First-principles data

## amorphous HfO2 with 6.7 OH per nm², O atom (bonded to H and C; donating an H bond to O) of intact adsorbed acetic acid, coverage 0.84 per nm²
r²SCAN on r²SCAN+rVV10 geometries results
remark: one small patch, and a learned potential made the glass
Bader effective charge of oxygen in the ground state: -1.25 e
atoms-in-molecules (AIM) charge on O with the core vacancy present and its charge counted: -0.74 e
number of electrons gained by the adsorbate on core-hole formation from Bader analysis, which overestimates the charge transfer: 0.17

## am-SiO2 with a surface OH concentration of 4.1 per nm², O atom (in C8H11O2Si; bonded to C and Si; accepting an H bond from O) of the adsorbed product of the step O-H* + SiPh(OMe)3 → O-SiPh(OMe)2* + MeOH, surface concentration Γ = 0.69 nm⁻²
r²SCAN on r²SCAN+rVV10 geometries results
remark: one small patch, and a learned potential made the glass; the surface is metastable, as it has a lower form; the product may have lower forms
Bader effective charge of oxygen in the ground state: -1.39 e
atoms-in-molecules (AIM) charge on O with the core vacancy present and its charge counted: -0.79 e
number of electrons gained by the adsorbate on core-hole formation from Bader analysis, which overestimates the charge transfer: 0.09